Computed values

ZnMgSe2 [R-3m], uniaxially strained by +2% along [0001] | PET-OMat-S (machine-learned potential) | volume 20 Å³ per atom
ZrHfSe4 [P21/c] | PBEsol | shortest distance from Zr to another atom 2.632 Å